DFT results

The recoil ejection of SiCl3 from the surface of slab of Si₀.₅Ge₀.₅(100)-(2×1) with each dimer atom capped by a single H and HCl subsequently added at an areal density of 3.3 nm⁻² (SiCl₃ launched as a whole with 4.139 eV along the outward normal, its Si having 1 bond to surface Ge and lying 1.19 Å below the outermost atom, 1.22 nm² surface cell, T = 0 K, single trajectory) was studied in r²SCAN molecular dynamics, where its magnetic moment within the SiCl3's atomic spheres (at 22.79 fs) equals 0.00 μB, its magnetic moment within the SiCl3's atomic spheres (at 46.99 fs) equals 0.00 μB, its magnetic moment within the SiCl3's atomic spheres (at 75.59 fs) equals 0.00 μB, its magnetic moment within the SiCl3's atomic spheres (at 112.99 fs) equals 0.00 μB and its magnetic moment within the SiCl3's atomic spheres (at 170.19 fs) equals 0.44 μB. Within r²SCAN molecular dynamics, the recoil ejection of SiCl3 from the surface of initially clean asymmetric-dimer Si(100)-p(2×2) with Cl added to a coverage of 10.2 × 10¹⁴ atoms/cm² (SiCl₃ group with 1 Si–Si back-bond and its Si at 1.03 Å below the outermost atom, launched as a whole with 3.347 eV along the outward normal, 1.18 nm² surface cell, T = 0 K, single trajectory) is found to have a magnetic moment within the SiCl3's atomic spheres (at 23.68 fs) of 0.00 μB, a magnetic moment within the SiCl3's atomic spheres (at 55.48 fs) of 0.00 μB, a magnetic moment within the SiCl3's atomic spheres (at 91.25 fs) of 0.00 μB and a magnetic moment within the SiCl3's atomic spheres (at 158.82 fs) of 0.47 μB.